Calculated properties

crystal; system; theory; remark; result
single interstitial Ru atom in a-NbN; largest interstitial voids as initial sites, relaxed, arithmetic mean over sites; DFT-r2SCAN; a learned potential made the glass; "net Bader charge on Ru in the relaxed resting position -0.09 e; atomic volume of Ru at its relaxed site from Bader analysis 16.8 Å^3; on-site magnetic moment of ruthenium in its relaxed configuration 0.0 Bohr magnetons; minimum interatomic distance to Ru at its resting site 2.08 Å"
pristine ruthenium (0001) substrate; "Ru atom (in C9H10O3Ru; bonded to 4 C and O, and to 2 Ru of the surface) of reacted tricarbonyl(2,3-dimethylbutadiene)ruthenium (split into C8H10O2Ru (on Ru) and CO (on Ru)), surface coverage 0.99 nm⁻²"; r2SCAN on r2SCAN+rVV10 geometries; other products may be lower; "ground-state q_Bader(Ru) 0.64 e; q_Bader(Ru) with the core hole (hole charge included) 0.26 e; screening electrons gained by the adsorbate with the core hole (Bader count, which overstates charge transfer) 1.04"